Calculated properties

## interstitial H near the interface of SiO2 on relaxed Si0.25Ge0.75(001), 8.7 Å into the Si0.25Ge0.75 from interface 1, bonded to 1 Ge + 1 Si at charge +1, bonded to 1 Si at charge -1
DFT (r2SCAN) results
remark: one site in one model; a metastable level in HSE06; its depth differs with its charge; the same calculation in HSE06 missed its lab check
transition level above valence band of Si0.25Ge0.75 (+1/0): 0.39 eV
transition level above valence band of Si0.25Ge0.75 (0/-1): 0.09 eV